Within r2SCAN+rVV10, the reaction O-SiH2(NEt2)* + O3 → O-SiH(NEt2)(OOOH)* (oxidant's insertion; following O-H* + SiH2(NEt2)2 → O-SiH2(NEt2)* + HNEt2; the grafted Si is bonded to one O of the surface) on OH-terminated α-cristobalite SiO2(101), 4.9 single SiOH/nm² (1.63 nm² surface cell) (remark: not checked against measurements) is found to have a reactant adsorption energy (negative if bound) of -0.54 eV, a reaction energy relative to the separated reactants of -3.67 eV and a reaction energy at the most stable site found, from separated reactants to product of -3.99 eV.
The reaction GeH3C4H9(g) → GeH2C4H9* + H* (dissociative adsorption) at the two atoms of one dimer (bare Ge and bare Ge) on otherwise H-terminated Ge(001)-(2×1) (2.56 nm² surface cell) was studied in HSE06-D3(BJ)//r2SCAN+rVV10 with a ωB97M-V cluster correction (remark: not checked against measurements), where its reactant adsorption energy (negative if bound) equals -0.67 eV and its reaction energy relative to the separated reactants equals -2.15 eV.
Within r2SCAN+rVV10, the etch step (*Si)(*SiH)2Si(NH2) + H2O(g) → (*Si)(*SiH)Si(NH2)(OH) + *SiH2 (H2O breaking the Si-Si chain bond) on Si(110), with one H on each top Si atom (1.25 nm² cell) (remark: not checked against measurements) is found to have an E_ads of the reactant (negative if bound) of -0.30 eV, a reaction energy from separated reactants to product of 0.32 eV and a reaction energy from separated reactants to product at the most favorable site found of 0.27 eV.
Within HSE06-D3(BJ)//r2SCAN+rVV10 with a ωB97M-V cluster correction, the reaction N-H* + SiMe2(OMe)2 → N-SiMe2(OMe)* + MeOH (first ligand exchange) on β-Si3N4(0001) terminated with 6.0 NH2 and 6.0 NH groups per nm² (1.50 nm² supercell) (remark: not checked against measurements) is found to have an E_ads before reaction (negative = bound) of -0.59 eV, an energy of the separated products relative to the separated reactants of 0.00 eV, a net energy change for adsorption plus surface reaction, starting from separated reactants and excluding product desorption of -0.42 eV and a desorption energy of the gas-phase product of 0.42 eV.